Computed values

B3LYP-D4/C-PCM with no outer waters run on aqueous [Ti(OH)3(H2O)3], octahedral, doublet finished: shortest titanium–hydroxide bond length = 1.934 Å, d_max(Ti–OH) = 1.956 Å, shortest Ti–O_w bond distance = 2.189 Å, greatest titanium–oxygen bond length to an aqua ligand = 2.383 Å